formula  system  method  remark  result
Ir(CH$_{2}$CH)(a) → Ir(a) + CH$_{2}$CH(a) on the (100) face of iridium  -  harmonic transition-state theory on optB88-vdW//rev-vdW-DF2  the same calculation in rev-vdW-DF2 missed its lab check on barriers  log10(k$_{1}$/s⁻¹), forward step, T = 200 °C 8.2; log10(k$_{1}$/s⁻¹), forward step, T = 300 °C 9.0; log10(k$_{1}$/s⁻¹), forward step, T = 400 °C 9.6; log10 of the site-normalized backward rate constant in s⁻¹ at unit coverages, 300 °C 7.0
surface reaction CHCHCHCCHCH* + O* ⟶ CHCHCCHCHC* + OH* on the Rh(100) slab  -  harmonic transition-state theory on RPBE//rev-vdW-DF2  -  lg(k$_{f}$/s⁻¹) at 200 °C, site-normalised, unit coverages 6.6; lg(k$_{f}$/s⁻¹) at 300 °C, site-normalised, unit coverages 7.6; lg(k$_{f}$/s⁻¹) at 400 °C, site-normalised, unit coverages 8.3; log10 of the site-normalized backward rate constant in s⁻¹ at unit coverages, 300 °C 5.3
Mo((CH$_{3}$)$_{3}$CN)2(N(CH$_{3}$)$_{2}$)2* → Mo((CH$_{3}$)$_{3}$CN)2(CH$_{3}$NCH$_{2}$)(N(CH$_{3}$)$_{2}$)* + H* step on Mo(321) with a preadsorbed CH$_{3}$ layer of 5.4 nm⁻²  A = 1.67 nm²  harmonic transition-state theory on rev-vdW-DF2  this method missed its lab check on clean surfaces' barriers; the layer rearranges into a higher form than its reference, and a lower one may exist; an adsorbed state may be short-lived; the barrier may be far too high, as the path may not begin at the reactant's lowest pose; the search may have missed a lower arrangement of the layer; may be too fast, as any rise to the separated fragments isn't counted  log10(k$_{1}$/s⁻¹), forward step, T = 200 °C 2.1; log10(k$_{1}$/s⁻¹), forward step, T = 300 °C 3.9; log10(k$_{1}$/s⁻¹), forward step, T = 400 °C 5.3
reaction BH$_{3}$* + F* → BH$_{2}$* + HF* on Ru(0001) precovered with 11.8 F per nm²  A = 1.02 nm²  harmonic transition-state theory on RPBE//rev-vdW-DF2  only an estimate, as no saddle converged  lg(k$_{f}$/s⁻¹) at 200 °C, site-normalised, unit coverages -5.6; lg(k$_{f}$/s⁻¹) at 300 °C, site-normalised, unit coverages -2.3; lg(k$_{f}$/s⁻¹) at 400 °C, site-normalised, unit coverages 0.0